Computed values

Task: estimate the r²SCAN+rVV10 result for a-Zr0.75Ba0.25O1.75 (remark: a learned potential made the glass; this method failed its lab check; its conductivities tend to be low).
Answer: κ_AF(100 K) 0.392 W/m-K, κ_AF(150 K) 0.540 W/m-K, κ_AF(200 K) 0.645 W/m-K, κ_AF(250 K) 0.717 W/m-K, κ_AF(400 K) 0.826 W/m-K and κ_AF(500 K) 0.858 W/m-K

Task: estimate the r²SCAN+rVV10 result for a-Ge0.18Sb0.19Te0.18Se0.45 (remark: a learned potential made the glass; this method failed its lab check; its conductivities tend to be low).
Answer: κ_AF(600 K) 0.140 W/m-K

Task: estimate the r²SCAN+rVV10 result for a-Zr0.59Hf0.41O2 (remark: a learned potential made the glass; this method failed its lab check; its conductivities tend to be low).
Answer: κ_AF(100 K) 0.447 W/m-K, κ_AF(150 K) 0.636 W/m-K, κ_AF(200 K) 0.776 W/m-K, κ_AF(250 K) 0.875 W/m-K, κ_AF(400 K) 1.03 W/m-K and κ_AF(500 K) 1.08 W/m-K

Q: What does r²SCAN+rVV10 give for a-Hf0.75Ti0.25O2 (remark: a learned potential made the glass; this method failed its lab check; its conductivities tend to be low)?
A: The κ_AF(100 K) is 0.406 W/m-K, the κ_AF(150 K) is 0.575 W/m-K, the κ_AF(200 K) is 0.706 W/m-K, the κ_AF(250 K) is 0.802 W/m-K, the κ_AF(400 K) is 0.961 W/m-K and the κ_AF(500 K) is 1.01 W/m-K.

Task: estimate the r²SCAN+rVV10 result for a-Si0.63Ba0.37O1.63 (remark: a learned potential made the glass; this method failed its lab check; its conductivities tend to be low).
Answer: κ_AF(600 K) 0.608 W/m-K

Task: estimate the r²SCAN+rVV10 result for amorphous Sb40As26Se34 (remark: a learned potential made the glass; this method failed its lab check; its conductivities tend to be low).
Answer: κ_AF(100 K) 0.164 W/m-K, κ_AF(150 K) 0.173 W/m-K, κ_AF(200 K) 0.177 W/m-K, κ_AF(250 K) 0.179 W/m-K, κ_AF(400 K) 0.181 W/m-K and κ_AF(500 K) 0.182 W/m-K

Task: estimate the r²SCAN+rVV10 result for a-Hf0.63Al0.37O1.815 (remark: a learned potential made the glass; this method failed its lab check; its conductivities tend to be low).
Answer: κ_AF(600 K) 1.06 W/m-K

Task: estimate the r²SCAN+rVV10 result for a-Si0.58Al0.33Ca0.09O1.745 (remark: a learned potential made the glass; this method failed its lab check; its conductivities tend to be low).
Answer: κ_AF(100 K) 0.457 W/m-K, κ_AF(150 K) 0.647 W/m-K, κ_AF(200 K) 0.780 W/m-K, κ_AF(250 K) 0.876 W/m-K, κ_AF(400 K) 1.04 W/m-K and κ_AF(500 K) 1.10 W/m-K

Task: estimate the r²SCAN+rVV10 result for amorphous Si60B40 at 1.956 g/cm³ (remark: a learned potential made the glass; this method failed its lab check; its conductivities tend to be low).
Answer: κ_AF(100 K) 0.358 W/m-K, κ_AF(150 K) 0.481 W/m-K, κ_AF(200 K) 0.553 W/m-K, κ_AF(250 K) 0.596 W/m-K, κ_AF(400 K) 0.654 W/m-K and κ_AF(500 K) 0.669 W/m-K

Task: estimate the r²SCAN+rVV10 result for a-Ti0.78Zr0.22O2 (remark: a learned potential made the glass; this method failed its lab check; its conductivities tend to be low).
Answer: κ_AF(600 K) 1.38 W/m-K

Q: What does r²SCAN+rVV10 give for a-Ge0.35Sb0.32S0.33 (remark: a learned potential made the glass; this method failed its lab check; its conductivities tend to be low)?
A: The κ_AF(100 K) is 0.157 W/m-K, the κ_AF(150 K) is 0.169 W/m-K, the κ_AF(200 K) is 0.174 W/m-K, the κ_AF(250 K) is 0.177 W/m-K, the κ_AF(400 K) is 0.180 W/m-K and the κ_AF(500 K) is 0.181 W/m-K.

Task: estimate the r²SCAN+rVV10 result for a-HfAlZrOxNy (Hf:Al:Zr = 36:35:29, O:N = 62:38) (remark: a learned potential made the glass; this method failed its lab check; its conductivities tend to be low).
Answer: κ_AF(600 K) 1.04 W/m-K